First-principles data

gaseous Sc(OMe)2, name: dimethoxoscandium | ωB97X-D3(BJ) | distance between the central Sc atom and a coordinating O atom: 1.854 angstrom | O–Sc–O valence angle: 129 deg
bare Mo(110) surface, ordered monolayer of the thiol C11H24S (R-SH → RS* + ½ H2, R = undecyl), molecular coverage 4.09 nm⁻², 2 per periodic cell | r2SCAN+rVV10 on rev-vdW-DF2 geometries (remark: this kind of calculation missed its lab check; such changes were mostly too negative) | ΔΦ: -1.93 eV